Simulation summary

K₃Au₄ [R3̄m, #166], compare: mixture
functional: RPBE
volume V from the Hammer–Hansen–Nørskov functional (RPBE): 32.63 Å³ per atom
RPBE enthalpy of formation ΔHf at 0 K: -0.346 eV per atom